DFT results

Within r2SCAN+U, monoclinic HgNiMn2O6 (C2/m) is found to have a density of 5.97 g/cm³ and an energy above competing phases of 24 meV/atom.
tetragonal ZnIn2Se4 (I-4) was studied in r2SCAN+rVV10, where its density equals 5.41 g/cm³, its energy above competing phases equals -19 meV/atom and its cohesive energy equals 3.28 eV/atom. When it is measured, the density is 5.44 g/cm³ (defect chalcopyrite).